When a Ga atom (bonded to 4 O; to 5 O without the defect; 2.03 Å from the defect) at an O vacancy (charge 0; the missing O was bonded to 3 In and 1 Ga; nearest metals In at 2.0 Å, Ga at 2.0 Å, In at 2.2 Å, In at 2.5 Å and Zn at 3.5 Å) in amorphous InGaZnO4 of low density (4.75 g/cm³) is calculated with LAK on r2SCAN geometries (remark: such values missed their lab check; a learned potential made the glass), the quadrupole coupling C_Q of ⁷¹Ga is 11.3 MHz.